Co(CO)3 adsorbed on Si-terminated CoSi2(111) precovered with 5.4 N per nm² (1.12 nm² cell) was studied in r2SCAN+rVV10//rev-vdW-DF2 (remark: the same calculation in rev-vdW-DF2 missed its lab check on clean surfaces; the surface itself rearranges; the layer has a lower arrangement that the search missed; may include a further rebuilding of the surface; the layer is metastable), where its formation energy w.r.t. Co(s) + CH4(g) + H2O(g) + H2(g) equals 4.67 eV.